Computed values

We ran r²SCAN+U+rVV10 on trigonal AgBr8K3Mn2 (No. 164) and found that its energy above hull is 94 meV/atom and its density is 3.47 g/cm³.
We ran r²SCAN+U+rVV10 on monoclinic Br8Fe2H (No. 12) and found that its theoretical least direct gap is 0.12 eV.
When Ti2TaSb (P4/mmm) is calculated with r2SCAN, the theoretical band gap with spin-orbit coupling is 0.00 eV.
When tetragonal AgBiMo2O8 (No. 119) is calculated with r2SCAN, the formation energy is -1.70 eV/atom.